DFT-PBEsol run on rutile SnO₂, neutral tin monovacancy (V_Sn), 24-atom cell, O-rich finished: formation energy E_f = 7.25 eV
DFT-PBEsol run on ordered Ga₀.₂₅Sc₀.₇₅N (space group Pmm2, No. 25), silicon incorporated on the gallium sublattice (Si_Ga), 1 in 4 (remark: doubtful: it includes the strain energy of another functional's geometry) finished: energy of substitution = -0.59 eV